DFT results

1. Ca2InBi5 (space group I4/mmm), neutral Ca-on-In antisite, 32-atom cell, from the pure elements: HSE06 (remark: doubtful: it includes the strain energy of another functional's geometry) formation energy -1.2 eV